crystal & system & functional & remark & binding energy of the Nb 3d5/2 photoemission line (zero at the Fermi level, calibrated using one measured line) [eV] \\
\hline
clean Ir(111) surface & Nb atom (bonded to 5 Cl, and to 3 Ir of the surface) of intact adsorbed NbCl5, coverage 0.98 × 10¹⁴ cm⁻² & r2SCAN ΔSCF on r2SCAN+rVV10 geometries & its lab check passed, but had no case like this; its calibration, in a metal, may not carry over; less sure for a transition metal in a compound & 204.83 \\